First-principles data

[rev-vdW-DF2//r²SCAN+rVV10] bare Ir(100) following sulfur adsorption, 13.6 × 10¹⁴ cm⁻² S added, reaction 1/2 S2(g) → S(surface), 1.18 nm² cell (remark: r2SCAN+rVV10 missed its lab check; a rebuilt layer, which a real surface needn't reach): mean reaction energy (from zero up to this coverage) = -1.92 eV, mean reaction energy (from 10.2 per nm² up to this coverage) = -0.36 eV
[HSE06//r²SCAN+rVV10] initially bare tetragonal SrTiO3(001), TiO2-ended, after adsorbing 0.8 HF per nm², reaction HF(g) → HF(surface, split or whole), 1.21 nm² cell (remark: not checked against measurements): mean reaction energy (from zero up to this coverage) = -1.93 eV
[RPBE//r²SCAN+rVV10] rearranged bare C54-TiSi2(001) carrying 3.8 adsorbed F per nm², reaction F(g) → F(surface), 1.57 nm² cell (remark: not checked against measurements; a rebuilt layer, which a real surface needn't reach): mean reaction energy (from zero up to this coverage) = -5.18 eV
[rev-vdW-DF2//r²SCAN+rVV10] bare Nb(110) following hydrogen adsorption, 13.0 × 10¹⁴ cm⁻² H added, reaction 1/2 H2(g) → H(surface), 0.92 nm² cell (remark: r2SCAN+rVV10 missed its lab check): mean reaction energy (from zero up to this coverage) = -0.91 eV, mean reaction energy (from 9.8 per nm² up to this coverage) = -0.86 eV
[r²SCAN+rVV10] initially bare Ta(110), after adsorbing 9.8 O per nm², reaction H2O(g) → O(surface) + H2(g), 0.92 nm² cell (remark: this method missed its lab check): mean reaction energy (from zero up to this coverage) = -2.68 eV
[r²SCAN+rVV10] Ge(100)-(2×1) surface with every dimer terminated by one H per atom, loaded with 0.8 HF/nm², reaction HF(g) → HF(surface, split or whole), 1.28 nm² cell (remark: this method missed its lab check on metals; a rebuilt layer, which a real surface needn't reach): mean reaction energy (from zero up to this coverage) = -0.39 eV
[rev-vdW-DF2//r²SCAN+rVV10] initially bare hexagonal La2O3(0001), after replacing 0.8 O per nm² by 2 Cl each, reaction O(surface) + Cl2(g) → 2 Cl(surface) + 1/2 O2(g), 1.20 nm² cell (remark: not checked against measurements): mean reaction energy (from zero up to this coverage) = -1.62 eV
[RPBE//r²SCAN+rVV10] NbN(100) + 2.6 H/nm² (adsorbed on the bare surface), reaction H(g) → H(surface), 0.78 nm² cell (remark: not checked against measurements): mean reaction energy (from zero up to this coverage) = -2.13 eV
[HSE06//r²SCAN+rVV10] asymmetric-dimer Si0.5Ge0.5(100)-p(2×2) dosed from the pristine state to 9.8 adsorbed Cl per nm², reaction 1/2 Cl2(g) → Cl(surface), 1.23 nm² cell (remark: r2SCAN+rVV10 missed its lab check on metals; a rebuilt layer, which a real surface needn't reach; one random arrangement of the alloy): mean reaction energy (from zero up to this coverage) = -2.01 eV, mean reaction energy (from 8.2 per nm² up to this coverage) = -1.51 eV
[rev-vdW-DF2//r²SCAN+rVV10] initially bare cubic TaN(100), after adsorbing 15.6 H per nm², reaction H(g) → H(surface), 0.77 nm² cell (remark: not checked against measurements; a rebuilt layer, which a real surface needn't reach; r2SCAN+rVV10's magnetism here may be an artefact; the slab may be too thin; the starting surface has a lower form): mean reaction energy (from zero up to this coverage) = -2.75 eV
[r²SCAN+rVV10] (001) surface of anatase TiO2, initially clean, following adsorption of 7.0 HF nm⁻², reaction HF(g) → HF(surface, split or whole), 1.28 nm² cell (remark: not checked against measurements; a rebuilt layer, which a real surface needn't reach; the starting surface has a lower form): mean reaction energy (from zero up to this coverage) = -1.72 eV, mean reaction energy (from 5.5 per nm² up to this coverage) = -1.28 eV
[HSE06//r²SCAN+rVV10] 4H-SiC(000-1), with one H on each top C atom, after replacing 12.2 H per nm² by Cl, reaction H(surface) + HCl(g) → Cl(surface) + H2(g), 0.98 nm² cell (remark: r2SCAN+rVV10 missed its lab check on metals; a rebuilt layer, which a real surface needn't reach; on the hexagonally stacked one of this polytype's two terraces): mean reaction energy (from zero up to this coverage) = 1.03 eV, mean reaction energy (from 9.2 per nm² up to this coverage) = 0.39 eV
[RPBE//r²SCAN+rVV10] rutile SnO2 with 3.1 substitutions per nm² (2 Br for one O) on its originally clean (110) facet, reaction O(surface) + Br2(g) → 2 Br(surface) + 1/2 O2(g), 1.29 nm² cell (remark: not checked against measurements; sensitive to the slab's thickness): mean reaction energy (from zero up to this coverage) = 0.29 eV
[RPBE//r²SCAN+rVV10] bare Ru(10-10) following fluorine adsorption, 8.7 × 10¹⁴ cm⁻² F added, reaction HF(g) → F(surface) + 1/2 H2(g), 0.92 nm² cell (remark: r2SCAN+rVV10 missed its lab check; its electronic state is in doubt; r2SCAN+rVV10's magnetism here may be an artefact): mean reaction energy (from zero up to this coverage) = -0.11 eV
[rev-vdW-DF2//r²SCAN+rVV10] initially bare InP(110), after adsorbing 4.1 Br per nm², reaction HBr(g) → Br(surface) + 1/2 H2(g), 1.47 nm² cell (remark: r2SCAN+rVV10 missed its lab check on metals; a rebuilt layer, which a real surface needn't reach): mean reaction energy (from zero up to this coverage) = -1.19 eV
[r²SCAN+rVV10] GaN(10-10) + 2.0 Cl/nm² (adsorbed on the bare surface), reaction Cl(g) → Cl(surface), 0.99 nm² cell (remark: not checked against measurements): mean reaction energy (from zero up to this coverage) = -3.06 eV
[RPBE//r²SCAN+rVV10] bare Au(111) following chlorine adsorption, 1.1 × 10¹⁴ cm⁻² Cl added, reaction Cl(g) → Cl(surface), 0.87 nm² cell (remark: r2SCAN+rVV10 missed its lab check): mean reaction energy (from zero up to this coverage) = -1.84 eV
[r²SCAN+rVV10] initially clean ZrN(100) with 9.5 nm⁻² N exchanged for O, reaction N(surface) + H2O(g) + 1/2 H2(g) → O(surface) + NH3(g), 0.84 nm² cell (remark: not checked against measurements): mean reaction energy (from zero up to this coverage) = -0.10 eV, mean reaction energy (from 7.2 per nm² up to this coverage) = 0.01 eV
[r²SCAN+rVV10] bare Rh(111) following sulfur adsorption, 4.0 × 10¹⁴ cm⁻² S added, reaction H2S(g) → S(surface) + H2(g), 0.75 nm² cell (remark: this method missed its lab check; r2SCAN+rVV10's magnetism here may be an artefact): mean reaction energy (from zero up to this coverage) = -2.46 eV
[rev-vdW-DF2//r²SCAN+rVV10] initially unpassivated silicon (111), 2×2 adatom model with rest atoms, after adsorbing 11.7 chlorine atoms per nm², reaction 1/2 Cl2(g) → Cl(surface), 1.53 nm² cell (remark: r2SCAN+rVV10 missed its lab check on metals; a rebuilt layer, which a real surface needn't reach): mean reaction energy (from zero up to this coverage) = -2.19 eV, mean reaction energy (from 10.4 per nm² up to this coverage) = -1.20 eV
[r²SCAN+rVV10] bare Ag(111) following fluorine adsorption, 13.9 × 10¹⁴ cm⁻² F added, reaction F(g) → F(surface), 0.86 nm² cell (remark: this method missed its lab check; a rebuilt layer, which a real surface needn't reach): mean reaction energy (from zero up to this coverage) = -3.41 eV
[rev-vdW-DF2//r²SCAN+rVV10] diamond(100)-(2×1), with one H on each dimer atom, after replacing 4.0 H per nm² by Br, reaction H(surface) + 1/2 Br2(g) → Br(surface) + 1/2 H2(g), 1.01 nm² cell (remark: r2SCAN+rVV10 missed its lab check on metals): mean reaction energy (from zero up to this coverage) = 0.06 eV
[r²SCAN+rVV10] bare W(100) following fluorine adsorption, 15.0 × 10¹⁴ cm⁻² F added, reaction 1/2 F2(g) → F(surface), 0.80 nm² cell (remark: this method missed its lab check; r2SCAN+rVV10's magnetism here may be an artefact): mean reaction energy (from zero up to this coverage) = -4.49 eV, mean reaction energy (from 10.0 per nm² up to this coverage) = -3.95 eV
[RPBE//r²SCAN+rVV10] bare Co(0001) following chlorine adsorption, 14.3 × 10¹⁴ cm⁻² Cl added, reaction Cl(g) → Cl(surface), 0.63 nm² cell (remark: r2SCAN+rVV10 missed its lab check; a rebuilt layer, which a real surface needn't reach): mean reaction energy (from zero up to this coverage) = -2.37 eV